Computed values

## hexagonal SnBaLi [#194]
DFT-r2SCAN results
density: 4.36 g/cm³
cohesive energy: 2.84 eV/atom
states at Fermi level: 0.547 per eV per atom

## cubic BiRhMg [#216]
r2SCAN+rVV10 results
formation energy: -0.33 eV/atom